Formula	System	Functional	Remark	Cl-Si separation at the saddle point for the dissociating bond [Å]	Imaginary frequency of the transition state (magnitude, rigid slab) [cm⁻¹]	Total net Bader charge of the adsorbed species in the TS geometry [e]	ZPVE correction to the forward barrier height [eV]
cleavage of SiHCl3* into SiHCl2* + Cl* on a tetragonal MoSi2(112) slab terminated by Si and pre-covered by 1.8 C6H6 per nm²	periodic surface cell of 1.65 square nanometres	rev-vdW-DF2	a lower path may have been missed; the saddle is mainly another motion than the bond's breaking	2.11	150	-0.39	-0.09